We ran r2SCAN meta-GGA on the (010) surface of GaO (Immm) (4.0 Å film) and found that its ionization potential is 5.85 eV.